{"compound": "amorphous InGaZnO4", "system": "O atom (neighbours Zn at 1.87 Å (which has 4 O), Zn at 1.87 Å (3 O), In at 2.05 Å (5 O); 2.54 Å from the defect) at an O vacancy (charge +2; the missing O was bonded to 1 In, 1 Ga and 1 Zn; nearest metals In at 2.1 Å, Zn at 2.2 Å, Ga at 2.4 Å, Zn at 2.9 Å and Zn at 3.0 Å)", "method": "r2SCAN with a full core hole", "remark": "such values missed their lab check; a learned potential made the glass", "O K-edge onset energy relative to that of the same atom in the defect-free cell [eV]": -0.06, "shift of the intensity-weighted mean energy of the O K-edge absorption vs. the same atom with the defect absent [eV]": 0.00}